## elemental tantalum [#229], migration of the W(Ta)–V(Ta) pair, path: the lowest for long-range travel
RPBE results
diffusion energy barrier: 1.40 eV

## dihafnium silicide [#140], Si–vacancy pair on the Hf sublattice
RPBE results
remark: the same calculation in r2SCAN missed its lab check on diffusion in compounds
migration barrier along c: 1.79 eV
activation energy for diffusion along c (formation + migration), stoichiometric crystal at 300 °C: 7.14 eV
migration barrier along the c axis relative to the lowest metastable state on the path: 1.54 eV

## nickel monoaluminide [#221], vacancy-mediated Rh diffusion, on the Ni sublattice, in a pair with one Ni vacancy
RPBE on r2SCAN geometries results
remark: not checked against measurements; activation energies built on it missed their lab check
migration energy for three-dimensional diffusion: 2.81 eV
highest saddle-point energy for solute jumps, relative to the most stable solute–vacancy pair: 2.81 eV

## zirconium trialuminide [#221], Al–vacancy pair on the Zr sublattice
DFT (r2SCAN) results
remark: this method missed its lab check on diffusion in compounds
diffusion energy barrier: 3.55 eV
Q (formation plus migration), stoichiometric crystal at 300 °C: 5.95 eV
activation energy for migration, measured from the lowest-lying metastable configuration on the path: 2.08 eV